| Compound | Space group | Case | Theory | Result |
|---|---|---|---|---|
| tetragonal silver iron gallium telluride AgFe<sub>2</sub>GaTe<sub>4</sub> | I-42m | point defect Cu<sub>Fe</sub>, 1 out of 8 | DFT-r2SCAN | a-axis lattice constant 6.153 Å; c lattice constant 12.27 Å; average nearest-neighbor distance at the 4-coordinate dopant site 2.580 Å; volumetric strain based on volume per atom -0.787 % |
| trigonal hafnium zirconium tin selenide Hf<sub>2</sub>ZrSnSe<sub>8</sub> | P3m1 | point defect Bi<sub>Sn</sub>, 1 out of 4 | r2SCAN+D3(BJ) | a-axis lattice constant 3.793 Å; c lattice constant 24.85 Å; average nearest-neighbor distance at the 6-coordinate dopant site 2.814 Å; volumetric strain based on volume per atom 0.681 % |
| monoclinic indium gallium aluminum nitride InGa<sub>4</sub>Al<sub>3</sub>N<sub>8</sub> | Pm | point defect C<sub>N</sub> (site 3 of 8), 1 out of 16 | DFT-r2SCAN | a-axis lattice constant 5.548 Å; cell parameter along the b axis 3.194 Å; c lattice constant 10.46 Å; average nearest-neighbor distance at the 4-coordinate dopant site 1.964 Å; volumetric strain based on volume per atom 0.843 % |
| Ti2C | I41/amd | Li substituting for Ti, 1 in 16 | DFT-PBEsol | a-axis lattice constant 6.046 Å; c lattice constant 8.530 Å; average nearest-neighbor distance at the 3-coordinate dopant site 2.137 Å; volumetric strain based on volume per atom -0.212 % |